{"compound": "one Ni atom on a free-standing 1H-TaS₂ sheet with an isolated Ta vacancy", "system": "at the saddle point for penetration through the sheet", "method": "rev-vdW-DF2", "distance from the sheet's mid-plane [Å]": 0.00, "q_Bader(Ni) [e]": 0.47, "Hirshfeld spin moment of Ni [Bohr magnetons]": 0.00, "net spin moment [Bohr magnetons]": 0, "nearest-neighbour Ni–S distance [Å]": 2.28, "nearest-neighbour Ni–Ta distance [Å]": 3.00}
{"compound": "AlH(CH₃)₂F_ads → Al(CH₃)₂F_ads + H_ads on aluminum-terminated Al₃Ta(110)", "method": "harmonic transition-state theory on rev-vdW-DF2", "remark": "this method missed its lab check on barriers; an earlier saddle may be higher; no saddle was found on the path", "decadic logarithm of the forward rate coefficient in s⁻¹ at 200 °C": 9.6, "decadic logarithm of the forward rate coefficient in s⁻¹ at 300 °C": 10.0, "decadic logarithm of the forward rate coefficient in s⁻¹ at 400 °C": 10.4}